Crystal, Space group, System, Theory, Remark, Result
dissociative ionization of gaseous RhFCl into RhF + Cl⁺ + 2 e⁻ by electron impact, -, -, B2GP-PLYP-D3(BJ)//ωB97X-D3(BJ), not checked against measurements, thermochemical threshold energy at 0 K 16.35 eV
Si dangling bond (backed by three Si) near the interface of HfO2/SiO2 on Si(001) (model 2), -, "0.6 Å into the Si from interface 1, the upper (001) face of Si against SiO2, total charge 0, reaction: Si• + H2 → Si-H + H", hybrid DFT (HSE06), one path at one site in one model; this method missed its lab check, forward barrier 1.14 eV
alpha-quartz silica, -, "Zr–O defect pair (Zr_Si–O_i), charge 0, C1 symmetry, atom: the defect's O, with 1 O and 1 Zr as neighbours", DFT (r2SCAN), -, "on-site force constant (stiffest axis, with all other atoms held) 25.0 eV/Å²; on-site force constant (middle axis, with all other atoms held) 16.0 eV/Å²; on-site force constant (softest axis, with all other atoms held) 1.48 eV/Å²"
gaseous Ru(EtCp)Me⁺, -, "doublet, cation of: (ethylcyclopentadienyl)(methyl)ruthenium", ωB97X-D3(BJ), -, zero-point energy 4.827 eV
beta-Si3N4, P63/m, Re on Si's site, hybrid DFT (HSE06), -, "distance from the Re atom to its nearest neighbour, N (charge -1) 1.89 Å; displacement of the Re atom from the lattice site (charge -1) 0.41 Å; distance from the Re atom to its nearest neighbour, N (charge -3) 1.68 Å; displacement of the Re atom from the lattice site (charge -3) 0.84 Å; distance from the Re atom to its nearest neighbour, N (charge -4) 1.78 Å; displacement of the Re atom from the lattice site (charge -4) 0.89 Å"
MoSi2 (molybdenum disilicide), I4/mmm, "C11b structure, (001)[100] shear, all other stress components relaxed", DFT (PBEsol), not checked against measurements, engineering shear strain at the peak stress 24.5 %
MoNI* → MoN* + I* on the Mo/N-terminated β-Mo2N(001) surface, -, -, harmonic transition-state theory on r2SCAN+rVV10//rev-vdW-DF2, the same calculation in rev-vdW-DF2 missed its lab check on barriers, "log10 of the forward rate constant in s⁻¹ (200 °C) 9.5; log10 of the forward rate constant in s⁻¹ (300 °C) 10.0; log10 of the forward rate constant in s⁻¹ (400 °C) 10.4; log10 of the backward rate constant in s⁻¹ (300 °C, per site at unit coverages) 11.7"
GaP (gallium phosphide), -, "Sb incorporated on the P sublattice (Sb_P), uncharged", DFT (r2SCAN), -, distance from Sb to Ga (the 4 nearest Ga) 2.56 Å; stretching force constant between Sb and Ga (the 4 nearest Ga) 7.3 eV/Å²
w-AlN with a 180° domain wall on (31-40), -, "an IDB* broken by a kink at every 3.5 cells, which steps forward by shifting these kinks along, with both directions across the polar axis strained by -1%", r2SCAN+rVV10, this method missed its lab check, expansion across the wall 3 pm
a Si dangling bond (backed by two N and one O) near the interface of Si2N2O on Si(001), -, "3.5 Å into the amorphous Si2N2O from interface 1, total charge 0, reaction: Si• + H2O → Si-OH + H", r2SCAN+rVV10, "one path at one site in one model; the released atom ends up bonded, not free; not checked against measurements", energy of the initial state relative to the neutral dangling bond alone and H2O in the gas -0.44 eV; energy of the transition state relative to the neutral dangling bond alone and H2O in the gas 0.69 eV; energy of the final state relative to the neutral dangling bond alone and H2O in the gas -0.54 eV
ZnMe2 adsorbed on amorphous HfO2 with 6.7 OH per nm², -, "molecular adsorbate, areal density 0.84 nm⁻²", r2SCAN+rVV10, "one small patch, and a learned potential made the glass", shortest bond from adsorbate Zn to surface Hf 3.20 Å; largest change in Zn-C bond length on adsorption 0.046 Å
Mn on the Al site at the metastable symmetric Σ5 [001] tilt boundary with (310) boundary plane in θ-CuAl2, -, solute coverage of one atom per 0.91 nm², DFT (r2SCAN), not checked against measurements, Rice-Wang change in the work of separation per solute atom (negative if embrittling) (solute left where the cleavage finds it) 0.39 eV; change in the work of separation per area (solute left where the cleavage finds it) 0.07 J/m²; free-surface segregation energy from a substitutional site in bulk CuAl2 (negative if bound) (solute left where the cleavage finds it) 0.00 eV
electron ionization of gaseous HfI with loss of a neutral iodine atom to leave Hf⁺ + 2e⁻, -, -, CCSD(T)//ωB97X-D3(BJ), "not checked against measurements; includes a large, rough spin-orbit shift; an atom's spin-orbit lowering may be too small", thermochemical threshold energy at 0 K 9.89 eV
dissociation step H2(a) → 2 H(a) on Rh(111) bearing an adlayer of 2.5 EtCp per square nanometre, -, surface cell area 1.57 nm², RPBE//rev-vdW-DF2, not checked against measurements; an adsorbed state may be short-lived; it may split as it lands, reaction energy (each species adsorbed separately) -0.55 eV
interstitial N at the coincidence interface of tetragonal MoSi2(110) with Ru(0001), -, "Γ = 1/1.24 atoms/nm², 7:19 interface supercell, twisted by 4.2°, Ru lattice strained 1.6% and 1.3%", DFT (PBEsol), "the same calculation in r2SCAN missed its lab check; an idealized interface, with no sites tried inside the Ru; the conductor would break within itself first", Rice-Wang change in the work of separation per solute atom (negative if embrittling) (solute on the MoSi2 fracture surface) -1.69 eV
"Si solutes at the coherent Σ3 (112) twin, tilt axis [1-10], in bcc Mo", -, solute coverage of 1.37 nm⁻², DFT (r2SCAN), this method missed its lab check, segregation energy from its most stable site in bulk Mo (negative if bound) (most stable site) -0.19 eV
gaseous Mo(MeCp)(CO)2, -, name: dicarbonyl(methylcyclopentadienyl)molybdenum, ωB97X-D3(BJ), -, zero-point energy 3.526 eV
"Cu2O(100) surface bearing 5.6 bridging OH groups per nm², representing the native oxide of copper", -, "reaction [C2H3O2]* + Ru(tmm)(CO)3 → [C2H3O2]Ru(tmm)(CO)2* + CO (Ru(tmm)(CO)3 = tricarbonyl(trimethylenemethane)ruthenium) at a full inhibitor layer of acetic acid (bound by AcOH + OH* → C2H3O2* + H2O; 5.6 per nm²), 10 Pa gas pressure, 1.43 nm² cell", transition-state theory on optB88-vdW//r2SCAN+rVV10, not checked against measurements; an unconfirmed saddle; the separated products may be too high; with estimated vibrations, "log10 of the net rate per site in s⁻¹, ignoring competing reactions (150 °C) -17.0; log10 of the net rate per site in s⁻¹, ignoring competing reactions (250 °C) -14.0; log10 of the net rate per site in s⁻¹, ignoring competing reactions (350 °C) -11.9"
dissociative ionization of gaseous WH2 into WH + H⁺ + 2 e⁻ by electron impact, -, -, r2SCAN-D4//ωB97X-D3(BJ), not checked against measurements, thermochemical threshold energy at 0 K 16.44 eV
gas-phase dissociation HfMe → Hf + CH3, -, -, PBE0-D3(BJ)//ωB97X-D3(BJ), not checked against measurements; an atom's spin-orbit lowering may be too small, bond dissociation energy at 0 K 2.96 eV
bare C54-TiSi2(001), -, "reaction Ru(dmbd)(CO)3 → Ru(dmbd)(CO)2* + CO* (Ru(dmbd)(CO)3 = tricarbonyl(2,3-dimethylbutadiene)ruthenium), 1.57 nm² cell", r2SCAN+rVV10, other bonds change too; the slab has a lower form, Ru-C distance at the transition state (a bond that the reaction breaks) 2.36 Å; lower bound on the transition state's imaginary frequency 259 cm-1
one H sitting in an O vacancy of amorphous In-Zn oxide having In:Zn = 1:5, -, mean value over the sites, DD-PBE0, a learned potential made the glass; not checked against measurements, "lowest single-hop barrier (charge +1, H moves among the metals) 1.25 eV"
the third intermediate in the aqueous cleavage of the Si-O bond of Si(OSiH3)2(NH2)-OSiH3 (a cluster model of silicon oxynitride) by H3PO4, -, "3 further explicit waters, etchant at 1 mol/L, associative path; at this point: adduct", ωB97M-V/SMD//B3LYP-D4, -, Si-O Wiberg bond order (bond to the leaving group) 0.60; intrinsic atomic orbital charge on the central Si 1.80 e; intrinsic atomic orbital charge on the leaving O -1.02 e
wurtzite GaN with La on 33.3% of the cation sites, -, "(0001) film at 0% biaxial strain, one quasi-random Ga32La16N48 cell", DFT (r2SCAN), not checked against measurements, longitudinal sound speed along c at open circuit 5.86 km/s